Simulation summary

ZrAl (Cmcm, No. 63), exchange of a host Al atom with a neighboring Al vacancy, jump vector (0, 0, 1) in fractional coordinates, jump length 4.27 Å / PBEsol + a wind-force scattering model (remark: the same calculation in r2SCAN missed its lab check; not relaxed in its magnetic state; another atom leaves its site on the way; the calculated sign isn't robust; its sign is often wrong in transition metals) / electron-wind parameter K = ρZ_wind for I ∥ jump vector, counted negative when the wind drives the atom along the electron flow: -16 μΩ cm
elemental ruthenium (Ru) (P63/mmc, No. 194), hop of a single W impurity into an adjacent Ru vacancy, jump vector (1, 1, 0) in fractional coordinates, jump length 2.7 Å / RPBE + a wind-force scattering model (remark: the same calculation in r2SCAN missed its lab check; its sign is often wrong in transition metals) / electron-wind parameter K = ρZ_wind for I ∥ jump vector, counted negative when the wind drives the atom along the electron flow: 152 μΩ cm
Al3Zr (I4/mmm), jump of one host Zr atom into a neighboring Zr vacancy, 4 Å jump with fractional vector 0, -1, 0, D023 structure / r2SCAN + a wind-force scattering model (remark: this method missed its lab check; may depend on the cell's size; the crystal distorts easily, so it may depend on the cell; another atom leaves its site on the way; its sign is often wrong in transition metals; the jump passes through an intermediate minimum) / electron-wind parameter K = ρZ_wind for I ∥ jump vector, counted negative when the wind drives the atom along the electron flow: -317 μΩ cm
Ag (Fm-3m), jump of one solute Ta atom into a neighboring Ag vacancy, 2.9 Å jump with fractional vector 0, 0.5, 0.5 / r2SCAN + a wind-force scattering model (remark: this method missed its lab check; not relaxed in its magnetic state) / electron-wind parameter K = ρZ_wind for I ∥ jump vector, counted negative when the wind drives the atom along the electron flow: -857 μΩ cm
aluminium (Al) (Fm-3m, No. 225), hop of a single Ag impurity into an adjacent Al vacancy, jump vector (0, 0.5, 0.5) in fractional coordinates, jump length 2.83 Å / r2SCAN + a wind-force scattering model (remark: this method missed its lab check) / electron-wind parameter K = ρZ_wind for I ∥ jump vector, counted negative when the wind drives the atom along the electron flow: -86 μΩ cm
hafnium monosilicide (HfSi) (Pnma, No. 62), exchange of a host Si atom with a neighboring Si vacancy, jump vector (-0.09, 0.5, 0.28) in fractional coordinates, jump length 2.45 Å / PBEsol + a wind-force scattering model (remark: the same calculation in r2SCAN missed its lab check; its sign is often wrong in transition metals) / electron-wind parameter K = ρZ_wind for I ∥ jump vector, counted negative when the wind drives the atom along the electron flow: -88 μΩ cm
hafnium disilicide (HfSi2) (Cmcm, No. 63), exchange of a host Si atom with a neighboring Si vacancy, 3.41 Å hop, Δr = (-0.5, 0.2, 0) in fractional coordinates, Si 4c site (NN Si, 2.58 Å) → Si 4c site (NN Si, 2.39 Å) / RPBE + a wind-force scattering model (remark: the same calculation in r2SCAN missed its lab check; its sign is often wrong in transition metals) / electron-wind parameter K = ρZ_wind for I ∥ jump vector, counted negative when the wind drives the atom along the electron flow: -58 μΩ cm
CuAl (C2/m), jump of one host Cu atom into a neighboring Cu vacancy, 2.54 Å jump with fractional vector 0.11, 0, -0.23, from the 2a Cu site to the 4i Cu site whose nearest neighbor is Al at 2.49 Å, cell with β = 125° / LAK + a wind-force scattering model (remark: the same calculation in r2SCAN missed its lab check) / electron-wind parameter K = ρZ_wind for I ∥ jump vector, counted negative when the wind drives the atom along the electron flow: -106 μΩ cm
Rh2Si (Pnma, No. 62), exchange of a host Si atom with a neighboring Si vacancy, jump vector (-0.5, 0, -0.29) in fractional coordinates, jump length 3.46 Å / r2SCAN + a wind-force scattering model (remark: this method missed its lab check; its sign is often wrong in transition metals) / electron-wind parameter K = ρZ_wind for I ∥ jump vector, counted negative when the wind drives the atom along the electron flow: 148 μΩ cm / electron-wind parameter K (Z*_w ρ) for I ∥ a, counted negative when the wind drives the atom along the electron flow: 148 μΩ cm / electromigration wind coefficient K, ρ × Z*_wind, with j ∥ c (negative = force in the direction of electron flow): 147 μΩ cm
columbium (Nb) (Im-3m, No. 229), hop of a single Ta impurity into an adjacent Nb vacancy, jump vector (0.5, 0.5, 0.5) in fractional coordinates, jump length 2.86 Å / LAK + a wind-force scattering model (remark: the same calculation in r2SCAN missed its lab check; its sign is often wrong in transition metals) / electron-wind parameter K = ρZ_wind for I ∥ jump vector, counted negative when the wind drives the atom along the electron flow: 113 μΩ cm
diplatinum silicide (Pt2Si) (I4/mmm, No. 139), exchange of a host Pt atom with a neighboring Pt vacancy, jump vector (0, 0, -0.5) in fractional coordinates, jump length 2.98 Å / r2SCAN + a wind-force scattering model (remark: this method missed its lab check; the scattering model may not suit this case; the calculated sign isn't robust; its sign is often wrong in transition metals; the jump passes through an intermediate minimum) / electron-wind parameter K = ρZ_wind for I ∥ jump vector, counted negative when the wind drives the atom along the electron flow: 15 μΩ cm
elemental tantalum (Ta) (Im-3m, No. 229), hop of a single Ge impurity into an adjacent Ta vacancy, jump vector (0.5, 0.5, 0.5) in fractional coordinates, jump length 2.86 Å / r2SCAN + a wind-force scattering model (remark: this method missed its lab check; its sign is often wrong in transition metals) / electron-wind parameter K = ρZ_wind for I ∥ jump vector, counted negative when the wind drives the atom along the electron flow: 100 μΩ cm